Simulation summary

With PBEsol, we obtain for the (11-20) surface of ScAuGe (P63mc) (4.3 Å film) a DOS within ~0.2 eV of EF of 0.482 states/eV per atom. With PBEsol, we obtain for TiGeSb (#129) a DOS within ~0.2 eV of EF of 0.441 states/eV per atom. With r2SCAN, we obtain for a (110) film of TiO2 (about 10 Å thick, with Se for the outermost O) (remark: doubtful) a DOS within ~0.2 eV of EF of 0.196 states/eV per atom. With PBE, we obtain for the (1 1 0) surface plane of LiPd2Sb (#225) (thickness t = 9.0 Å) a DOS within ~0.2 eV of EF of 0.509 states/eV per atom. Calculations on the (10-11) surface of hcp Y (P63/mmc) (8.2 Å film) with vdW-DF-C09 yield a DOS within ~0.2 eV of EF of 2.106 states/eV per atom. With r2SCAN, we obtain for CoPtGeSi (#4) a DOS within ~0.2 eV of EF of 0.474 states/eV per atom. Calculations on the (001) surface of B19 WIr (Pmma) (9.7 Å film) with optB86b-vdW yield a DOS within ~0.2 eV of EF of 0.854 states/eV per atom. With r2SCAN+rVV10, we obtain for a (10-10) film of ZrN (about 8 Å thick) a DOS within ~0.2 eV of EF of 0.360 states/eV per atom.